Computed values

compound & symmetry & system & functional & result \\
\hline
wurtzite gallium nitride & P6₃mc & Be–Mn complex (Be(Ga)–Mn(Ga)), +1 charge state, spin-1, near-Cs symmetry & DD-PBE0 on HSE06 geometries & spin population summed over all Be atoms 0.01 electrons; spin population summed over all Ga atoms 0.10 electrons; spin population summed over all Mn atoms 2.06 electrons; spin population summed over all N atoms -0.16 electrons \\
4H-silicon carbide & - & Be–P complex (Be(Si)–P(C)), 4H polytype, Si(h) and C(k) sites, q = 0, S = 1/2, ~C1 & PBEsol on HSE06 geometries & spin population summed over all Be atoms 0.05 electrons; spin population summed over all C atoms 0.65 electrons; spin population summed over all P atoms 0.18 electrons; spin population summed over all Si atoms 0.12 electrons \\